Compound	Space group	Functional	Atomic volume [Å3/atom]
orthorhombic Bi2SiO5	Cmc21	r2SCANh	13.9